Simulation summary

* non-crystalline InGaZnO$_{4}$, Zn atom (bonded to 4 O; 2.48 Å from the defect) at interstitial H (charge -1; as a hydroxyl; nearest metals Zn at 2.5 Å, Ga at 2.6 Å, Ga at 2.6 Å, Zn at 2.7 Å and In at 3.0 Å): LAK on r2SCAN geometries (remark: such values missed their lab check; a learned potential made the glass; it may ionize in a larger cell; metals trap two of the electrons, and in HSE06 such forms are almost never as stable as charge +1; includes a lasting rearrangement of the glass) quadrupole coupling C_Q of ⁶⁷Zn 19.6 MHz